{"compound": "Ag4Hg2Ge2PS7", "space_group": "C2", "system": "mid pair", "method": "DFT (PBEsol)", "pair interaction energy (negative = attractive) [eV]": 0.018}
{"compound": "In7HgP4As4", "space_group": "P1", "system": "well-separated dopants", "method": "hybrid DFT (HSE06)", "remark": "doubtful: it includes the strain energy of another functional's geometry", "pair interaction energy (negative = attractive) [eV]": -0.047}
{"compound": "Hf2Ti7MnNb2N12", "space_group": "I4mm", "system": "mid pair", "method": "PET-OMat-S (machine-learned potential)", "pair interaction energy (negative = attractive) [eV]": -0.203}
{"compound": "Mg2Hg3Zn2SbTe6", "space_group": "P1", "system": "middle pair", "method": "DFT (r2SCAN)", "remark": "doubtful: the cells may differ in a second way, such as a distortion that only some of them made, so their differences needn't come from the stated change", "pair interaction energy (negative = attractive) [eV]": 0.187}